First-principles data

At the PBEsol level, Be2CuGaSe4 [I-42m, #121] shows an εs of 10.
According to PBEsol, ordered K1.5Li1.5P [R-3m, #166] has a calculated Eg of 1.2 eV.
At the r2SCAN level, Ti6Nb3NiPd2 [Cmmm, #65] (+2.25% [100]/[001] shear strain) shows an avg. NN distance rNN of 2.705 Å, a shortest bond length from Ni to its first coordination sphere of 2.680 Å and a d_max from Ni to its first coordination shell of 2.758 Å.
At the WC level, NaLuTe2 [R-3m] shows a me* of 0.43 m_e.